Computed values

crystal, space group, system, method, remark, result
RuTi, Pm-3m, "dissolved Si, rich limits set by the pure elements or spontaneous vacancies, ignoring other compounds", r²SCAN, this method missed its lab check; this route is in doubt, "activation energy for Ru-vacancy-mediated diffusion at equilibrium under Ru-rich conditions, referenced to the most stable site 9.64 eV; Ru-rich equilibrium activation enthalpy of diffusion via V_Ti, with its most stable site as the zero of energy 4.89 eV; Ti-rich equilibrium activation enthalpy of diffusion via V_Ru, with its most stable site as the zero of energy 5.01 eV; activation energy for Ti-vacancy-mediated diffusion at equilibrium under Ti-rich conditions, referenced to the most stable site 7.05 eV"
ruthenium aluminide, Pm-3m, "V impurity, element-rich limits at μ_i = μ_i(pure element) or where a vacancy formation energy reaches zero, other compounds neglected", PBEsol on r2SCAN geometries, the same calculation in r2SCAN missed its lab check; this route is in doubt, "activation energy for Ru-vacancy-mediated diffusion at equilibrium under Ru-rich conditions, referenced to the most stable site 5.46 eV; Ru-rich equilibrium activation enthalpy of diffusion via V_Al, with its most stable site as the zero of energy 6.15 eV; Al-rich equilibrium activation enthalpy of diffusion via V_Ru, with its most stable site as the zero of energy 2.17 eV; activation energy for Al-vacancy-mediated diffusion at equilibrium under Al-rich conditions, referenced to the most stable site 7.87 eV"
Al3Ru2, I4/mmm, "Sb impurity, element-rich limits at μ_i = μ_i(pure element) or where a vacancy formation energy reaches zero, other compounds neglected", optB86b-vdW on r2SCAN geometries, the same calculation in r2SCAN missed its lab check; this route is in doubt, "activation energy for Ru-vacancy-mediated diffusion at equilibrium under Ru-rich conditions, referenced to the most stable site 8.23 eV; Ru-rich equilibrium activation enthalpy of diffusion via V_Al, with its most stable site as the zero of energy 2.76 eV; Al-rich equilibrium activation enthalpy of diffusion via V_Ru, with its most stable site as the zero of energy 3.77 eV; activation energy for Al-vacancy-mediated diffusion at equilibrium under Al-rich conditions, referenced to the most stable site 3.88 eV"